Simulation summary

rVV10 gives beta-gallium(II) sulfide (P6₃/mmc) (sheared by +1.2% between the [11̄00] and [0001] axes) a minimum optical phonon frequency ω_min at the Γ point (imaginary modes negative) of 23.55 cm-1.